Computed values

We ran DFT (r2SCAN) on BaFe2OS2 (Pmmn) and found that its vibrational free energy (50 K) is 40 meV/atom, its vibrational free energy (100 K) is 37 meV/atom, its vibrational free energy (200 K) is 20 meV/atom, its vibrational free energy (298 K) is -7 meV/atom, its vibrational free energy (600 K) is -129 meV/atom and its vibrational free energy (1000 K) is -350 meV/atom. We ran DFT (r2SCAN) on BaTe3O7 (P21/c) and found that its vibrational free energy (50 K) is 58 meV/atom, its vibrational free energy (100 K) is 54 meV/atom, its vibrational free energy (200 K) is 40 meV/atom, its vibrational free energy (298 K) is 18 meV/atom, its vibrational free energy (600 K) is -88 meV/atom and its vibrational free energy (1000 K) is -284 meV/atom. We ran r2SCAN+rVV10 on C8H7BrO (Cc) and found that its vibrational free energy (50 K) is 205 meV/atom, its vibrational free energy (100 K) is 203 meV/atom, its vibrational free energy (200 K) is 196 meV/atom, its vibrational free energy (298 K) is 186 meV/atom, its vibrational free energy (600 K) is 134 meV/atom and its vibrational free energy (1000 K) is 28 meV/atom. We ran DFT (r2SCAN) on Ba3Sc2O6 (I4/mmm) and found that its vibrational free energy (50 K) is 49 meV/atom, its vibrational free energy (100 K) is 47 meV/atom, its vibrational free energy (200 K) is 33 meV/atom, its vibrational free energy (298 K) is 11 meV/atom, its vibrational free energy (600 K) is -97 meV/atom and its vibrational free energy (1000 K) is -298 meV/atom. When CsRb3Mg2Pb2 (Pm) is calculated with DFT (r2SCAN), the vibrational free energy (50 K) is 12 meV/atom, the vibrational free energy (100 K) is 0.0 meV/atom, the vibrational free energy (200 K) is -40 meV/atom, the vibrational free energy (298 K) is -91 meV/atom, the vibrational free energy (600 K) is -292 meV/atom and the vibrational free energy (1000 K) is -620 meV/atom. When Ti2O(PO4)2 (C2/m) is calculated with DFT (r2SCAN), the vibrational free energy (50 K) is 93 meV/atom, the vibrational free energy (100 K) is 92 meV/atom, the vibrational free energy (200 K) is 86 meV/atom, the vibrational free energy (298 K) is 74 meV/atom, the vibrational free energy (600 K) is 6 meV/atom and the vibrational free energy (1000 K) is -135 meV/atom. We ran r2SCAN+U on NiAu2GaO6 (C2/c) and found that its vibrational free energy (50 K) is 69 meV/atom, its vibrational free energy (100 K) is 68 meV/atom, its vibrational free energy (200 K) is 59 meV/atom, its vibrational free energy (298 K) is 42 meV/atom, its vibrational free energy (600 K) is -43 meV/atom and its vibrational free energy (1000 K) is -211 meV/atom. We ran r2SCAN+U on Mn4SiO7 (P63) and found that its vibrational free energy (50 K) is 71 meV/atom, its vibrational free energy (100 K) is 70 meV/atom, its vibrational free energy (200 K) is 62 meV/atom, its vibrational free energy (298 K) is 47 meV/atom, its vibrational free energy (600 K) is -35 meV/atom and its vibrational free energy (1000 K) is -198 meV/atom.